DFT results

tetragonal Pd₅AuP [P4/mmm] by DFT (r2SCAN) => mean ε2 over 800–2500 nm (interband only, no Drude term) 35
orthorhombic Hf₃Rh₂Si₃ [Cmcm] by DFT (r2SCAN) => mean ε2 over 800–2500 nm (interband only, no Drude term) 24
CaTiIr2Al [I-4m2] by DFT (r2SCAN) => mean ε2 over 800–2500 nm (interband only, no Drude term) 28
Cu2GeTe2Se [Imm2] by r2SCAN+rVV10 => mean ε2 over 800–2500 nm (interband only, no Drude term) 13
hexagonal HfFe₆Ge₆ [P6/mmm] by DFT (r2SCAN) => mean ε2 over 800–2500 nm (interband only, no Drude term) 43
orthorhombic Y₃Ni₂Al₉ [Immm] by DFT (r2SCAN) => mean ε2 over 800–2500 nm (interband only, no Drude term) 29
monoclinic ZrCu₃Si₂ [C2/m] by DFT (r2SCAN) => mean ε2 over 800–2500 nm (interband only, no Drude term) 31
monoclinic Ni₂RhZn₂ [C2/m] by DFT (r2SCAN) => mean ε2 over 800–2500 nm (interband only, no Drude term) 46
YbGa2H2 [P-3m1] by DFT (r2SCAN) => mean ε2 over 800–2500 nm (interband only, no Drude term) 16
Pt15ZnSn4 [P4/mmm] by DFT (r2SCAN) => mean ε2 over 800–2500 nm (interband only, no Drude term) 28
Ta5Ga3 [I4/mcm] by DFT (r2SCAN) => mean ε2 over 800–2500 nm (interband only, no Drude term) 36
hexagonal Mg₃Ru₂PdSn₃ [P6̄2m] by DFT (r2SCAN) => mean ε2 over 800–2500 nm (interband only, no Drude term) 36
tetragonal SrAuZnSn₂ [I4̄m2] by DFT (r2SCAN) => mean ε2 over 800–2500 nm (interband only, no Drude term) 19
hexagonal Zr₆NiSn₂H₁₀ [P6̄2c] by DFT (r2SCAN) => mean ε2 over 800–2500 nm (interband only, no Drude term) 41
tetragonal TiGeSb [P4/nmm] by DFT (r2SCAN) => mean ε2 over 800–2500 nm (interband only, no Drude term) 16
tetragonal TiPt₁₄Cu [P4/mmm] by DFT (r2SCAN) => mean ε2 over 800–2500 nm (interband only, no Drude term) 76